DFT results

We ran r2SCAN+rVV10 on AgCl6Ir in #5 and found that its nearest neighbours (Ir–Cl) is 2.31 Å and its nearest neighbours (Ag–Cl) is 2.56 Å.

We ran r2SCAN+U+rVV10 on Cl12CuRb4Sb2 in #12 and found that its nearest neighbours (Cu–Cl) is 2.34 Å, its nearest neighbours (Sb–Cl) is 2.48 Å and its nearest neighbours (Rb–Cl) is 3.45 Å.

When Sr17Ca12 in I-43m is calculated with DFT (r2SCAN), the nearest neighbours (Ca–Ca) is 3.75 Å, the nearest neighbours (Sr–Ca) is 3.98 Å and the nearest neighbours (Sr–Sr) is 4.07 Å.

We ran DFT (r2SCAN) on Ag5Cl8Y in #82 and found that its nearest neighbours (Ag–Cl) is 2.64 Å and its nearest neighbours (Y–Cl) is 2.67 Å.

When Mg4NSb2 in #139 is calculated with DFT (r2SCAN), the nearest neighbours (Mg–N) is 2.15 Å and the nearest neighbours (Mg–Sb) is 2.92 Å.

We ran DFT (r2SCAN) on KMnO6Ru in #149 and found that its nearest neighbours (Mn–O) is 1.86 Å, its nearest neighbours (Ru–O) is 1.88 Å and its nearest neighbours (K–O) is 2.75 Å.

We ran DFT (r2SCAN) on GaLa2Ru2 in #64 and found that its nearest neighbours (Ru–Ga) is 2.53 Å and its nearest neighbours (La–Ru) is 2.78 Å.

When CuF4KRb in #63 is calculated with r2SCAN+U, the nearest neighbours (Cu–F) is 1.90 Å, the nearest neighbours (Rb–F) is 2.72 Å and the nearest neighbours (K–F) is 2.74 Å.

We ran r2SCAN+rVV10 on C11H11IN4O in #2 and found that its nearest neighbours (H–I) is 2.65 Å.

We ran DFT (r2SCAN) on As2BaNi4 in #166 and found that its nearest neighbours (Ni–As) is 2.33 Å and its nearest neighbours (Ba–As) is 3.27 Å.

We ran r2SCAN+U on Be2CuF6 in #15 and found that its nearest neighbours (Be–F) is 1.54 Å and its nearest neighbours (Cu–F) is 1.89 Å.

We ran r2SCAN+rVV10 on C26H40P2 in P-1 and found that its nearest neighbours (C–H) is 1.08 Å, its nearest neighbours (C–C) is 1.39 Å and its nearest neighbours (C–P) is 1.84 Å.

We ran r2SCAN+rVV10 on AuSnTe3Y in #62 and found that its nearest neighbours (Au–Te) is 2.67 Å, its nearest neighbours (Y–Te) is 3.04 Å and its nearest neighbours (Sn–Te) is 3.08 Å.

We ran r2SCAN+rVV10 on C30H22Fe2N4O4 in P-1 and found that its nearest neighbours (H–C) is 1.08 Å, its nearest neighbours (C–O) is 1.17 Å, its nearest neighbours (N–C) is 1.19 Å and its nearest neighbours (Fe–C) is 2.02 Å.

When Sr2V(PO4)3 in C2/c is calculated with DFT (r2SCAN), the nearest neighbours (P–O) is 1.48 Å, the nearest neighbours (V–O) is 1.82 Å and the nearest neighbours (Sr–O) is 2.43 Å.

When BiNi2Sn in #59 is calculated with DFT (r2SCAN), the nearest neighbours (Ni–Ni) is 2.50 Å, the nearest neighbours (Ni–Sn) is 2.59 Å and the nearest neighbours (Ni–Bi) is 2.68 Å.

We ran r2SCAN+rVV10 on C16H8Cl2N2O2S2 in #2 and found that its nearest neighbours (C–S) is 1.75 Å.

We ran DFT (r2SCAN) on CoGaNSr2 in #123 and found that its nearest neighbours (Co–N) is 1.78 Å, its nearest neighbours (Sr–N) is 2.76 Å and its nearest neighbours (Sr–Ga) is 3.28 Å.

When NbNiZn2 in #139 is calculated with DFT (r2SCAN), the nearest neighbours (Ni–Zn) is 2.56 Å, the nearest neighbours (Nb–Ni) is 2.60 Å and the nearest neighbours (Nb–Zn) is 2.76 Å.

We ran DFT (r2SCAN) on GaHf5Ru6 in #71 and found that its nearest neighbours (Hf–Ru) is 2.69 Å and its nearest neighbours (Ru–Ga) is 2.77 Å.

We ran DFT (r2SCAN) on GaGeY in #9 and found that its nearest neighbours (Ga–Ge) is 2.41 Å and its nearest neighbours (Y–Ga) is 2.97 Å.

When Au4Ca5Ge in #123 is calculated with DFT (r2SCAN), the nearest neighbours (Ca–Au) is 3.11 Å and the nearest neighbours (Ca–Ge) is 3.14 Å.

When IrCu6Zn10 in P-31m is calculated with DFT (r2SCAN), the nearest neighbours (Cu–Zn) is 2.47 Å, the nearest neighbours (Zn–Zn) is 2.52 Å and the nearest neighbours (Ir–Zn) is 2.61 Å.

We ran DFT (r2SCAN) on HfTiV2Ge2 in I4mm and found that its nearest neighbours (V–V) is 2.59 Å, its nearest neighbours (V–Ge) is 2.61 Å, its nearest neighbours (Ti–Ge) is 2.66 Å and its nearest neighbours (Hf–Ge) is 2.67 Å.